DFT results

| formula | case | method | remark | solution energy (taking up bixbyite Sm2O3 and giving off monoclinic HfO2) [eV per Sm] | change on doping in the vacuum-level step (face near the dopants minus far face) [eV] |
|---|---|---|---|---|---|
| m-Hf0.5Zr0.5O2 (-111) slab in vacuum (P21/c, 6 cation layers) | Hf and Zr in alternate planes, bare, doped with 2 Sm for Hf and 1 O vacancy per 44 Å² cell, dopants in the second cation layer | r2SCAN on r2SCAN+rVV10 geometries | not checked against measurements; includes a move of the O vacancy to the surface | 0.336 | -0.24 |